Computed values

tetragonal Pt2Co3Mn3 (space group P4mm), ε_biax = +1% in the (001) plane / DFT (PBE) (remark: not the ground state) / strain normal to the (001) plane: -1.269 %